Calculated properties

[DFT-LDA] Br2I4MgSn, isolated sheet (remark: doubtful: it includes the strain energy of another functional's geometry): E_mix (reference: MgSnBr6 and MgSnI6 sheets of the same type) = 2.993 meV atom⁻¹